Calculated properties

ordered Ga0.2Al0.8N [I4/m], -4.5% uniaxial strain along [100] | mBJ | effective mass of electrons: 0.42 m_e
ScNbZr2Ti4As4 [Amm2] | DFT (r2SCAN) | calculated density: 6.490 g cm⁻³ | mean nearest-neighbour (NN) spacing: 2.698 Å | lattice parameter along the a axis: 5.324 Å | unit cell dimension b: 5.320 Å | cell parameter along the c axis: 14.66 Å | average distance from the Sc site to its 5 nearest neighbors: 2.760 Å
HfSn2S2Se4 [Cm], +2.4% uniaxial strain along [010] | rev-vdW-DF2 | cell volume per atom: 25.3 A^3/atom
Zr5N4 [I4/m] | MACE-MPA-0 (machine-learned potential) | cell volume per atom: 13.6 A^3/atom
Sb3GaPAs3 [Cm] | DFT (PBEsol) | average distance from the Sb site to its 4 nearest neighbors: 2.781 Å
La3Rh4Ge4 [Immm], +1.5% biaxial strain in the (001) plane | DFT (r2SCAN) | cell volume per atom: 20.8 A^3/atom
La4Y2Ge3Se3 [C2/m] | optB88-vdW | calculated band gap E_g: 0.00 eV
Zr2CrWTa4C8 [P-1], -1.5% biaxial strain in the (001) plane | hybrid DFT (HSE06) | density of states N(E) averaged over approximately E_F ± 0.4 eV: 0.227 states/eV per atom | spin polarization ratio near the Fermi energy: -7.73 % | maximum local spin moment: 2.517 μ_B | strain energy: 10.93 meV/atom | mean in-plane stress (negative in compression): -10.64 GPa
RbCrVCl6 [P312] | DFT (r2SCAN) | net spin moment: 0.67 μB/atom
C10H6O6 [C2/c] | HSE06+D3 | calculated band gap E_g: 3.49 eV
Y2RePt3Si4 [P-4m2] | DFT (r2SCAN) | density of states N(E) averaged over approximately E_F ± 0.2 eV: 0.331 states/eV per atom | Hill shear modulus: 71.71 GPa | modulus of elasticity (Hill average): 189.2 GPa | C11: 280.7 GPa | C12: 112.1 GPa | C13: 132.8 GPa
Al2Ti2O7 [C2/c], at 3 GPa | DFT (r2SCAN) (remark: doubtful) | reciprocal of the direction-averaged inverse hole effective mass: 3.039 m_e
Fe3In [P63/mmc], spins 120° order | DFT (PBEsol) | calculated band gap E_g: 0.00 eV
AsCl3 [R-3], at 2 GPa | rev-vdW-DF2 (remark: without LO-TO splitting) | highest optical phonon frequency at Γ: 355 1/cm
Mg2Ta2O7 [C2/m] | DFT (r2SCAN) | effective mass of electrons: 1.81 m_e
IrPtGe2Si2 [R-3m] | hybrid DFT (HSE06) (remark: doubtful: it includes the strain energy of another functional's geometry) | formation enthalpy: -0.44 eV per atom